trigonal Fr2ThI6(10-10) slab [P-3m1, no. 164], 7.3 Å slab by HISS => calculated Eg 4.48 eV
tetragonal zirconium monosulfide [I4_1md, no. 109], Mo_{Zr}, 1/18 substitution by r2SCAN meta-GGA => cell parameter a 3.434 Å, unit cell dimension c 12.03 Å, ⟨dNN⟩ (dopant site, 6-fold coordination) 2.644 Å, change in average atomic volume -0.839 %
cubic V6RuPd [Pm-3, no. 200], neutral v_{Pd}, relative to the pure elements, supercell of 32 atoms by r2SCAN+D3(BJ) => E_form 4.40 eV
orthorhombic Mg3Au2Zn2 [Cmmm, no. 65], neutral H_{i}, 28-atom supercell by AM05 (remark: doubtful) => near-Fermi-level density of states (DOS, window half-width ≈ 0.4 eV) 0.256 states/eV per atom
BaZnO2 [Pna21], (110) surface, 9.6 Å film by r2SCAN+D3(BJ) => calculated minimum direct band gap 1.868 eV
hexagonal cesium manganese tribromide(10-10) slab [P6_3/mmc, no. 194], 19.6 Å slab by PBEsol+DMFT (remark: not the ground state) => largest persistent d-electron local moment in the paramagnet 4.868 μB, largest instantaneous d-shell magnetic moment 4.881 μB
tetragonal Na3CoO2(1 0 0) slab [P4_2/mnm, no. 136], 4.6 Å slab by HSE06 hybrid DFT => maximum atom-resolved spin moment 1.866 μB
monoclinic Bi3S4 [C2/m, no. 12] by DFT-LDA => near-Fermi-level density of states (DOS, window half-width ≈ 0.4 eV) 0.284 states/eV per atom
NbSn2S6 [P-31m], sheet, 1 layer by rVV10 => cleavage energy Ecl 0.36 J m-2
tetragonal Ba2SrGa [P4/mmm, no. 123], K_{Ba}, 1/16 substitution by vdW-DF => near-Fermi-level density of states (DOS, window half-width ≈ 0.4 eV) 1.047 states/eV per atom
orthorhombic KH8N3 [C222_1, no. 20], C_{N} (3-fold site), 1/18 substitution by OFR2 => net μ_spin per cell 1 μB, maximum atom-resolved spin moment 0.492 μB
tetragonal ordered Mg0.2Zn0.8Rh [P4/mmm, no. 123] by HISS => calculated Eg 0.00 eV